Computed values

With HSE06 on r2SCAN geometries, we obtain for an In atom (neighbours O at 2.08, 2.08, 2.14, 2.18 and 2.30 Å; H at 2.44 Å; nearest metal In at 3.05 Å; 2.44 Å from the defect) at interstitial H (charge 0; as H on metal; nearest metals Zn at 1.9 Å, In at 2.1 Å, In at 2.4 Å, Zn at 2.8 Å and In at 3.3 Å) in amorphous multicomponent oxide with In, Ga and Zn cations in a mole ratio of 3:1:2 (remark: a learned potential made the glass; the structure isn't a minimum in HSE06; this method's Ga and In couplings were 30 to 70% too small in two measured radicals; the isotropic part lacks core polarization; this form is never the stable one in HSE06) a ¹¹⁵In hyperfine tensor average (Axx + Ayy + Azz)/3 of -98.0 MHz, a principal hyperfine parameter Aii of ¹¹⁵In (smallest in magnitude) of -91.0 MHz, a principal value of A(¹¹⁵In) with the second-largest magnitude of -100 MHz and a principal ¹¹⁵In hyperfine coupling constant of greatest magnitude of -103 MHz.
Calculations on an In atom (neighbours O at 2.08, 2.14, 2.19, 2.21 and 2.35 Å; nearest metal Ga at 2.98 Å; 2.35 Å from the defect) at an O vacancy (charge +1; the missing O was bonded to 1 In, 2 Ga and 1 Zn; nearest metals Ga at 1.9 Å, Zn at 2.0 Å, In at 2.3 Å, Ga at 2.5 Å and Ga at 3.1 Å) in amorphous In-Ga-Zn oxide (In:Ga:Zn = 1:2:1) with LAK on r2SCAN geometries (remark: not checked against measurements; a learned potential made the glass; the isotropic part lacks core polarization; this form is never the stable one in HSE06) yield a ¹¹⁵In hyperfine tensor average (Axx + Ayy + Azz)/3 of 374 MHz, a principal hyperfine parameter Aii of ¹¹⁵In (smallest in magnitude) of 357 MHz, a principal value of A(¹¹⁵In) with the second-largest magnitude of 358 MHz and a principal ¹¹⁵In hyperfine coupling constant of greatest magnitude of 406 MHz.
Calculations on an In atom (neighbours O at 2.07, 2.13, 2.17, 2.26, 2.34 and 2.35 Å; nearest metal Ga at 2.96 Å; 4.66 Å from the defect) at an O vacancy (charge +1; the missing O was bonded to 4 Zn; nearest metals Zn at 1.8 Å, Zn at 1.9 Å, Zn at 2.0 Å, Zn at 3.0 Å and Zn at 3.3 Å) in amorphous multicomponent oxide with In, Ga and Zn cations in a mole ratio of 1:1:4 with LAK on r2SCAN geometries (remark: not checked against measurements; a learned potential made the glass; it may ionize in a larger cell; the isotropic part lacks core polarization; this form is never the stable one in HSE06) yield a ¹¹⁵In hyperfine tensor average (Axx + Ayy + Azz)/3 of 116 MHz, a principal hyperfine parameter Aii of ¹¹⁵In (smallest in magnitude) of 115 MHz, a principal value of A(¹¹⁵In) with the second-largest magnitude of 115 MHz and a principal ¹¹⁵In hyperfine coupling constant of greatest magnitude of 119 MHz.
Calculations on an In atom (neighbours O at 2.08, 2.12, 2.16, 2.17, 2.27 and 2.58 Å; nearest metal Ga at 2.99 Å; 4.58 Å from the defect) at an O vacancy holding one H (charge 0; as H on metal; the missing O was bonded to 1 In, 1 Ga and 1 Zn; nearest metals Zn at 1.8 Å, In at 2.4 Å, Ga at 2.8 Å, In at 3.2 Å and Zn at 3.4 Å) in reduced-density amorphous InGaZnO4 (ρ = 5.53 g cm⁻³) with r²SCAN (remark: not checked against measurements; a learned potential made the glass; it may ionize in a larger cell; this method's Ga and In couplings were 30 to 70% too small in two measured radicals; the isotropic part lacks core polarization; this form is never the stable one in HSE06) yield a ¹¹⁵In hyperfine tensor average (Axx + Ayy + Azz)/3 of 82.6 MHz, a principal hyperfine parameter Aii of ¹¹⁵In (smallest in magnitude) of 81.6 MHz, a principal value of A(¹¹⁵In) with the second-largest magnitude of 81.9 MHz and a principal ¹¹⁵In hyperfine coupling constant of greatest magnitude of 84.4 MHz.